- MoGa$_2$Al in I4/mmm: DFT (LDA) density of states within about 0.2 eV of the Fermi energy 0.862 states/eV per atom, Fermi-surface average of v$_F$ 3.043 10⁵ m/s
- NiCu$_4$ in I4/m, -2.4% biaxial strain in the (001) plane: DFT (PBEsol) density of states within about 0.2 eV of the Fermi energy 0.420 states/eV per atom, strain energy 7.721 meV atom⁻¹, half-trace of the in-plane stress tensor (compression negative) -5.223 GPa
- Pb$_2$FeWO$_6$ in Fm$\bar{3}$m, on the lattice of Ba2FeWO6: PBEsol+SOC density of states within about 0.2 eV of the Fermi energy 0.275 states/eV per atom, max. atomic spin moment m$_s$ 3.697 μB, magnitude of the largest atomic orbital magnetic moment 0.105 μB
- MgRh$_2$In in Fm$\bar{3}$m: SG4 density of states within about 0.2 eV of the Fermi energy 0.332 states/eV per atom, Fermi-surface average of v$_F$ 6.927 10⁵ m/s
- Y$_4$N$_3$ in Pm$\bar{3}$m: optB88-vdW density of states within about 0.2 eV of the Fermi energy 0.366 states/eV per atom
- SbAlPAs in Cc, on the lattice of TlAlPAs: DFT (PBEsol) density of states within about 0.2 eV of the Fermi energy 0.341 states/eV per atom
- SnGeSb$_2$Se$_5$ in R3m: LDA+SOC density of states within about 0.2 eV of the Fermi energy 0.101 states/eV per atom
- Ga$_3$InNAs$_3$ in Pmm2: DFT (r2SCAN) density of states within about 0.2 eV of the Fermi energy 0.021 states/eV per atom
- Li$_5$Cu in P4/mmm, on the lattice of Ag5Cu: WC density of states within about 0.2 eV of the Fermi energy 0.418 states/eV per atom
- TaF$_4$ in I4/mmm, -2% biaxial strain in the (001) plane: HSE06+D3(BJ) density of states within about 0.2 eV of the Fermi energy 0.225 states/eV per atom, strain energy 13.21 meV atom⁻¹, half-trace of the in-plane stress tensor (compression negative) -8.360 GPa
- WRuNi$_2$ in I$\bar{4}$m2: DFT (PBEsol) density of states within about 0.2 eV of the Fermi energy 0.888 states/eV per atom, Fermi-surface average of v$_F$ 2.792 10⁵ m/s, polycrystalline shear modulus in the Voigt-Reuss-Hill approximation 118.3 GPa, aggregate Young's modulus Y (VRH) 312.9 GPa, c$_{11}$ 373.1 GPa, c$_{12}$ 252.0 GPa
- Zr$_3$WSi$_2$ in Fmm2: DFT (PBEsol) density of states within about 0.2 eV of the Fermi energy 0.590 states/eV per atom, polycrystalline shear modulus in the Voigt-Reuss-Hill approximation 106.4 GPa, aggregate Young's modulus Y (VRH) 262.5 GPa, isotropically averaged Drude plasma energy 3.695 eV, ρ × λ (directional average) 14.58 10⁻¹⁶ Ω m², ν$_{VRH}$ 0.234